Simulation summary

| compound | symmetry | system | theory | volume [Å³ per atom] |
|---|---|---|---|---|
| ordered Zr0.75Ti0.25VGe | I4mm | - | SOGGA | 15.9 |
| GaB4P4Sb | I-4 | - | r2SCAN | 14.3 |
| V3SnC2 | P63/mmc | - | r2SCAN | 11.8 |
| Ba3MgO4 | Cmmm | - | r2SCAN | 18.8 |
| Ta2WMo2C5 | P3m1 | - | PBEsol | 10.6 |
| ordered Si0.125Ge0.875 | P-4m2 | -2% axial strain in the [110] direction | PET-OMAD-S (machine-learned potential) | 22.2 |
| Cu2HgIn2Se5 | Cm | - | r2SCAN+SOC | 25.5 |
| ScSnIO6 | P312 | under biaxial strain of -1.2% in the (0001) plane | r2SCAN | 14.1 |